- second transition state in the aqueous cleavage of the Si-O bond of Si(CH3)(OH)2-OSiH3 (a cluster model of a low-k organosilicate) by acid hydrolysis with H3O⁺, 6 further explicit waters, etchant at 1 mol/L, associative path; at this point: Si-O breaks: ωB97M-V/SMD//B3LYP-D4 Si–O(leaving group) Wiberg bond index 0.20, central Si atomic charge (IAO) 1.80 e, charge of the departing O atom in the intrinsic atomic orbital basis -0.87 e
- initial intermediate of aqueous F⁻ cleavage of the Si-O bond in Si(OSiH3)F2-OSiH3, a cluster model for SiO2, 1 further explicit water, etchant at 1 mol/L, associative path; at this point: adduct: ωB97M-V/SMD//B3LYP-D4 Si–O(leaving group) Wiberg bond index 0.69, central Si atomic charge (IAO) 1.99 e, charge of the departing O atom in the intrinsic atomic orbital basis -1.02 e
- fourth transition structure for aqueous hydrolysis of Si-O in Si(OH)3-OSi(OH)3, as a cluster model of SiO2, 6 further explicit waters, in pure water, associative path; at this point: Si-O breaks: ωB97M-V/SMD//B3LYP-D4 Si–O(leaving group) Wiberg bond index 0.19, central Si atomic charge (IAO) 1.92 e, charge of the departing O atom in the intrinsic atomic orbital basis -0.88 e
- second transition state in the aqueous cleavage of the Si-O bond of SiF3-OSi(OH)3 (a cluster model of SiO2) by acetic acid, 3 further explicit waters, etchant at 1 mol/L, associative path; at this point: Si-O forms: ωB97M-V/SMD//B3LYP-D4 Si–O(leaving group) Wiberg bond index 0.68, central Si atomic charge (IAO) 2.00 e, charge of the departing O atom in the intrinsic atomic orbital basis -1.03 e, Wiberg bond order (WBO) of the forming silicon–oxygen bond 0.10
- intermediate in the aqueous cleavage of the Si-O bond of SiF-O at a corner of the cube Si8O12, whose other corners bear H (a cluster model of SiO2) by water, 3 further explicit waters, in pure water, associative path; at this point: adduct: ωB97M-V/SMD//B3LYP-D4 Si–O(leaving group) Wiberg bond index 0.61, central Si atomic charge (IAO) 1.95 e, charge of the departing O atom in the intrinsic atomic orbital basis -1.01 e
- third transition state of the Si-O cleavage reaction in the aqueous etching of SiO2 by HF (modeled with the Si(OH)3-OSi(OH)3 cluster), 1 further explicit water, etchant at 1 mol/L, associative path; at this point: 2 H transfers: ωB97M-V/SMD//B3LYP-D4 Si–O(leaving group) Wiberg bond index 0.52, central Si atomic charge (IAO) 1.92 e, charge of the departing O atom in the intrinsic atomic orbital basis -1.04 e
- first transition state for acid hydrolysis with H3O⁺ of the SiO2 cluster model Si(OH)3-OSi(OH)2F at its Si-O bond, in water, 3 further explicit waters, etchant at 1 mol/L, associative path; at this point: Si-O forms and H transfer: ωB97M-V/SMD//B3LYP-D4 Si–O(leaving group) Wiberg bond index 0.70, central Si atomic charge (IAO) 1.94 e, charge of the departing O atom in the intrinsic atomic orbital basis -1.02 e, Wiberg bond order (WBO) of the forming silicon–oxygen bond 0.19
- first transition state in the aqueous cleavage of the Si-O bond of Si(OH)2F-OH by two HF, 3 further explicit waters, etchant at 1 mol/L, its parts already together, associative path; at this point: Si-F forms and 4 H transfers: ωB97M-V/SMD//B3LYP-D4 Si–O(leaving group) Wiberg bond index 0.71, central Si atomic charge (IAO) 1.97 e, charge of the departing O atom in the intrinsic atomic orbital basis -0.90 e, Wiberg bond order (WBO) of the forming silicon–fluorine bond 0.21
- second transition state in the aqueous cleavage of the Si-O bond of Si(OH)3-OPO(OH)2 (a cluster model of phosphosilicate glass) by HF with HCl, 3 further explicit waters, etchant at 1 mol/L, its parts already together, associative path; at this point: Si-O breaks: ωB97M-V/SMD//B3LYP-D4 Si–O(leaving group) Wiberg bond index 0.21, central Si atomic charge (IAO) 1.97 e, charge of the departing O atom in the intrinsic atomic orbital basis -0.99 e
- first transition state in the aqueous cleavage of the Si-O bond of Si(CH3)2(OH)-OSiH3 (a cluster model of a low-k organosilicate) by HF with HCl, 3 further explicit waters, etchant at 1 mol/L, its parts already together, associative path; at this point: Si-F forms and H transfer: ωB97M-V/SMD//B3LYP-D4 Si–O(leaving group) Wiberg bond index 0.73, central Si atomic charge (IAO) 1.67 e, charge of the departing O atom in the intrinsic atomic orbital basis -1.00 e, Wiberg bond order (WBO) of the forming silicon–fluorine bond 0.21
- the first transition state in the aqueous cleavage of the Si-O bond of Si(OH)3-OSi(OH)2F (a cluster model of SiO2) by H3PO4, 3 further explicit waters, etchant at 1 mol/L, associative path; at this point: Si-O forms and 2 H transfers: ωB97M-V/SMD//B3LYP-D4 Si–O(leaving group) Wiberg bond index 0.69, central Si atomic charge (IAO) 1.91 e, charge of the departing O atom in the intrinsic atomic orbital basis -1.02 e, Wiberg bond order (WBO) of the forming silicon–oxygen bond 0.25
- first transition state in the aqueous cleavage of the Si-O bond of Si(OH)3-OH by water (helped by F⁻), 3 further explicit waters, etchant at 1 mol/L, associative path; at this point: Si-O forms and 2 H transfers: ωB97M-V/SMD//B3LYP-D4 Si–O(leaving group) Wiberg bond index 0.68, central Si atomic charge (IAO) 1.87 e, charge of the departing O atom in the intrinsic atomic orbital basis -0.93 e, Wiberg bond order (WBO) of the forming silicon–oxygen bond 0.44